Task: estimate the r2SCAN+rVV10 result for a surface O atom (bonded to 3 Cu, and to Al of the adsorbate; 0.4 Å below the adsorbate-free surface's top heavy atom) beside reacted AlMe3 (split into CH3Al (on O), CH3 (on O) and CH3CuO (with CuO from the slab, with no bond to the surface)) on clean (111)-oriented Cu2O surface (at a coverage of 0.81/nm²) (remark: another termination may be more stable; the surface is metastable, as it has a lower form; includes a rearrangement of the slab; other products may be lower).
Answer: d_min(O–Cu) 1.84 Å, longest O–Cu bond length 2.18 Å and O–Al bond length to the adsorbate 1.80 Å

Task: estimate the r2SCAN+rVV10 result for an O atom (bonded to 3 Cu of the surface) of the adsorbed product of the step OH* → O* + H* (earlier: OH is adsorbed alone) on bare (111)-oriented copper surface (at a coverage of 1.14/nm²) (remark: the product may have lower forms).
Answer: minimum adsorbate–substrate bond length d(O–Cu) 1.86 Å, d_max(O–Cu_surf) 1.89 Å and perpendicular height above the outermost heavy atom of the adsorbate-free substrate 1.2 Å